Calculated properties

Compound & Space group & Case & Theory & Result \\
\hline
rhombohedral NaIrS2 & R-3m, no. 166 & - & r2SCAN+rVV10 & density ρ 6.63 g/cm³; E_hull (compound itself excluded from the hull) 14 meV/atom; cohesive energy per atom 4.56 eV per atom \\
NbRhSb & Pnma & (100) surface & RPBE & RPBE-calculated hydrogen adsorption energy ΔE_H* -0.23 eV; DFT-RPBE CH3 adsorption energy 0.68 eV; RPBE adsorption energy of H relative to that of CH3 -0.91 eV \\